First-principles data

Compound; System; Method; Remark; Greatest force pulling the departing fragment back [eV/Å]; Rise of the departing fragment at the greatest force [Å]
hydroxylated monoclinic HfO2(001), with 7.6 bridging OH per nm², then modified (OH replaced by Br: 0.9 per nm²); recoil ejection of HfBr from the surface, single-trajectory MD, 17.0 eV recoil of the whole HfBr group along the outward surface normal, 6 Hf-O bonds to the surface, Hf 2.44 Å below the highest atom, 1.06 nm² cell, 0 K, departing fragment including ligands taken along by the kicked atoms and excluding any that broke off; r2SCAN molecular dynamics; may be off, as the trajectory didn't conserve energy well; 5.73; 2.55